DFT results

Br2LiRb (space group P4/nmm), (100) surface, t_film = 10.0 Å
functional: PBEsol+D3(BJ)
computed band gap: 4.0 eV

AsRhTe (space group Pca2_1)
functional: GW (G0W0@r²SCAN)
computed band gap: 1.1 eV